Calculated properties

Within SevenNet-0 (machine-learned potential), Ta₂CuCS₂ (P3m1) (remark: without LO-TO splitting) is found to have an ω_max(Γ) of 451 cm-1.

Within PET-OMat-S+D3(BJ) (machine-learned potential), La₂SnN₂Se₂ (I4/mmm) (remark: without LO-TO splitting) is found to have an ω_max(Γ) of 676 cm-1.

Within PBEsol, Gd₆GeTe₃Se₂ (C2/m) (remark: not the ground state; without LO-TO splitting) is found to have an ω_max(Γ) of 190 cm-1.

Within r2SCAN, InAl₁₁O₁₇ (P6₃/mmc) ((10-10) in-plane biaxial strain of +2%) (remark: without LO-TO splitting) is found to have an ω_max(Γ) of 951 cm-1.

Y₄SiGeSe₂ (Cmmm) was studied in PET-OMat-S (machine-learned potential) (remark: without LO-TO splitting), where its ω_max(Γ) equals 267 cm-1.

Within PET-OMat-S (machine-learned potential), SrCoGaO₆ (P312) (remark: without LO-TO splitting) is found to have an ω_max(Γ) of 564 cm-1.

InGaAs2 (P3m1) (on the lattice of InGaSb2) was studied in PBEsol (remark: without LO-TO splitting), where its ω_max(Γ) equals 178 cm-1.

In₂PAs (P3m1) was studied in MACE-MPA-0 (machine-learned potential) (remark: without LO-TO splitting), where its ω_max(Γ) equals 323 cm-1.

Within PBEsol, Mo2IrCo (P4/mmm) (remark: without LO-TO splitting) is found to have an ω_max(Γ) of 235 cm-1.

Within HSE06, CaYCo₂Al (Imm2) (remark: doubtful: it relaxed to a cell whose proportions differ from the given one's by over 8%; without LO-TO splitting) is found to have an ω_max(Γ) of 347 cm-1.

Within PET-OMAD-S (machine-learned potential), Sc₃Zr₂N₄ (R-3m) (remark: without LO-TO splitting) is found to have an ω_max(Γ) of 589 cm-1.

CoIr5Si3 (I-4m2) was studied in PET-OMat-S (machine-learned potential) (remark: without LO-TO splitting), where its ω_max(Γ) equals 381 cm-1.